rhombohedral Ni3C | r²SCAN | rigidity modulus 71.3 GPa | Young's modulus (Y) 193 GPa | Poisson ratio 0.35 | density 8.15 g cm⁻³ | modulus of hydrostatic compression 217 GPa | A^U 0.66 [experiment: Ni3C (trigonal, R-3c): density = 7.957 g/cm³]
Er3O2F5 (space group Pnma) | r²SCAN | rigidity modulus 56.4 GPa | Young's modulus (Y) 147 GPa | Poisson ratio 0.30 | density 8.40 g cm⁻³ | modulus of hydrostatic compression 120 GPa | A^U 0.50
CoMg2Sc3 (space group Cmmm) | r²SCAN | rigidity modulus 25.7 GPa | Young's modulus (Y) 65.9 GPa | Poisson ratio 0.28 | density 3.06 g cm⁻³ | modulus of hydrostatic compression 50.2 GPa | A^U 0.15
In4CoSc5 (space group P4/mmm) | r²SCAN | rigidity modulus 40.9 GPa | Young's modulus (Y) 104 GPa | Poisson ratio 0.27 | density 5.86 g cm⁻³ | modulus of hydrostatic compression 76.3 GPa | A^U 1.5